First-principles data

LiHS (Pmc21, #26) was studied in PBE, where its net magnetic moment equals 0.0 μB per atom.
Y3GaGe (Cmmm, #65) was studied in r2SCAN, where its net magnetic moment equals 0.0 μB per atom.
Within r2SCAN+U, CaMoF6 (R-3) (remark: the magnetic order is undecided) is found to have a net magnetic moment of 0.2 μB per atom.
Gd2Bi (I4/mmm) was studied in r2SCAN, where its net magnetic moment equals 5.4 μB per atom.
Within r2SCAN+U, NaFe2F7 (C2/c) is found to have a net magnetic moment of 0.0 μB per atom.
Within r2SCAN, V6Si2B (P-62m, #189) (remark: the magnetic order is undecided) is found to have a net magnetic moment of 0.1 μB per atom.
RbCoO2 (R-3m, #166) was studied in PBE, where its net magnetic moment equals 0.0 μB per atom.
Within r2SCAN, BaCaCuHgO4 (P4mm) is found to have a net magnetic moment of 0.0 μB per atom.
HfNi2CuBe2 (Cmmm, #65) was studied in r2SCAN, where its net magnetic moment equals 0.0 μB per atom.
Within r2SCAN, Ba4CaSn3 (I4/mcm, #140) is found to have a net magnetic moment of 0.0 μB per atom.
Within r2SCAN+rVV10, NaLiLa2S4 (R-3m) is found to have a net magnetic moment of 0.0 μB per atom.
Within PBE, YCoC2 (Amm2, #38) is found to have a net magnetic moment of 0.0 μB per atom.